First-principles data

Ir<sub>8</sub>As<sub>23</sub>N (space group Pm, #6) by HSE06 → net magnetic moment μ 0.00 μB/atom
Pd<sub>2</sub>Bi<sub>3</sub>Te (space group P-3m1, #164) by r2SCAN+rVV10 → net magnetic moment μ 0.00 μB/atom
Ca<sub>2</sub>OSe (space group P4/nmm, #129) by r2SCAN+rVV10 → net magnetic moment μ 0.00 μB/atom
TiNiP<sub>2</sub> (space group Pnma, #62) by r²SCAN → net magnetic moment μ 0.00 μB/atom
Ce<sub>4</sub>Ni<sub>3</sub>Ga (space group Pmm2, #25) by r²SCAN (remark: the magnetic order is undecided) → net magnetic moment μ 0.54 μB/atom
In2SnSe (space group P-3m1) by r2SCAN+rVV10 → net magnetic moment μ 0.00 μB/atom
Cu<sub>16</sub>Mg<sub>8</sub>RhGe<sub>7</sub>Te<sub>32</sub> (space group I-42m, #121) by r2SCAN+rVV10 (remark: the magnetic order is undecided) → net magnetic moment μ 0.02 μB/atom
HgP2 (space group P43212) by r²SCAN → net magnetic moment μ 0.00 μB/atom
Mg4Mo2O9 (space group P-3c1) by HSE06 → net magnetic moment μ 0.00 μB/atom
rock salt PbSe by r²SCAN → net magnetic moment μ 0.00 μB/atom
Mg<sub>4</sub>Rh<sub>3</sub>Ag (space group R-3m, #166) by r2SCAN+rVV10 → net magnetic moment μ 0.00 μB/atom
Tb<sub>2</sub>Ta<sub>2</sub>C<sub>3</sub> (space group R-3m, #166) by r²SCAN (remark: 4f moments left out) → net magnetic moment μ 0.00 μB/atom
BiZr<sub>2</sub>O<sub>2</sub> (space group P-3m1, #164) by r2SCAN+rVV10 → net magnetic moment μ 0.00 μB/atom
double perovskite Sr<sub>2</sub>NiWO<sub>6</sub> (space group I4/m, #87) by r2SCAN+U → net magnetic moment μ 0.00 μB/atom
Fe<sub>15</sub>Pt<sub>40</sub>As (space group P1, #1) by r²SCAN → net magnetic moment μ 1.13 μB/atom
IrGa<sub>2</sub> (space group Fm-3m, #225) by r²SCAN → net magnetic moment μ 0.00 μB/atom
Mg2CdTe3 (space group Cc) by r2SCANh → net magnetic moment μ 0.00 μB/atom
CuPt<sub>5</sub>Se<sub>8</sub> (space group F-43m, #216) by r²SCAN → net magnetic moment μ 0.00 μB/atom
Cu<sub>54</sub>Au<sub>11</sub> (space group P-6, #174) by r²SCAN → net magnetic moment μ 0.00 μB/atom
SrZnO<sub>2</sub> (space group P3<sub>1</sub>21, #152) by HSE06 → net magnetic moment μ 0.00 μB/atom
BaSr<sub>2</sub>O<sub>3</sub> (space group P-3m1, #164) by HSE06 → net magnetic moment μ 0.00 μB/atom
Ni<sub>16</sub>InTi<sub>7</sub>O<sub>32</sub> (space group P-43m, #215) by HSE06 (remark: the magnetic order is undecided) → net magnetic moment μ 0.27 μB/atom
K<sub>2</sub>Fe<sub>4</sub>O<sub>7</sub> (space group P-31m, #162) by r2SCAN+U → net magnetic moment μ 0.00 μB/atom
BiCdO<sub>3</sub> (space group R3, #146) by r²SCAN → net magnetic moment μ 0.00 μB/atom
Ca<sub>2</sub>Cu<sub>2</sub>Zn<sub>15</sub> (space group R-3m, #166) by r2SCAN+rVV10 → net magnetic moment μ 0.00 μB/atom
Mn<sub>2</sub>Ni (space group Pnma, #62) by r²SCAN → net magnetic moment μ 0.00 μB/atom
Y<sub>6</sub>Al<sub>3</sub>O (space group Cmc2<sub>1</sub>, #36) by r2SCAN+rVV10 (remark: the magnetic order is undecided) → net magnetic moment μ 0.07 μB/atom
Ag<sub>12</sub>Zn<sub>11</sub>In<sub>12</sub>OsSe<sub>36</sub> (space group Cm, #8) by r2SCAN+rVV10 (remark: the magnetic order is undecided) → net magnetic moment μ 0.00 μB/atom
CaY3 (space group P-6m2) by r²SCAN (remark: the magnetic order is undecided) → net magnetic moment μ 0.06 μB/atom
BaAg2Sn2 (space group I4/mmm) by r²SCAN → net magnetic moment μ 0.00 μB/atom
perovskite CaRhO<sub>3</sub> by r²SCAN → net magnetic moment μ 0.20 μB/atom
Ti15TaS32 (space group R-3m) by r2SCANh → net magnetic moment μ 0.00 μB/atom